r²SCAN with the gap of HSE06, with independent particles gives Rb₃GdBr₆ [#5] an imaginary refractive index k of the film at 193 nm of 0.01 and an optical constant n of the film at a wavelength of 193 nm of 1.86.
r²SCAN+U with the gap of HSE06, with independent particles predicts that Mg2V4O9 [P-1] has an imaginary refractive index k of the film at 193 nm of 0.99 and an optical constant n of the film at a wavelength of 193 nm of 2.47.
r²SCAN, with independent particles gives CsCl-type TiZn an imaginary refractive index k of the film at 193 nm of 1.56 and an optical constant n of the film at a wavelength of 193 nm of 2.65.
r²SCAN, with independent particles predicts that LaPd₂Ga [#62] has an imaginary refractive index k of the film at 193 nm of 1.85 and an optical constant n of the film at a wavelength of 193 nm of 1.31.
r²SCAN+U with the gap of HSE06, with independent particles predicts that BaDy₂NiO₅ [#71] has an imaginary refractive index k of the film at 193 nm of 0.41 and an optical constant n of the film at a wavelength of 193 nm of 2.43.
r²SCAN+rVV10 with the gap of HSE06, with independent particles gives GaAl4Sb5 [R3m] an imaginary refractive index k of the film at 193 nm of 2.57 and an optical constant n of the film at a wavelength of 193 nm of 0.95.
r²SCAN, with independent particles gives B20 FeGe [P213] an imaginary refractive index k of the film at 193 nm of 2.89 and an optical constant n of the film at a wavelength of 193 nm of 1.86.
r²SCAN, with independent particles gives Y₂ThCo [#62] an imaginary refractive index k of the film at 193 nm of 1.85 and an optical constant n of the film at a wavelength of 193 nm of 0.97.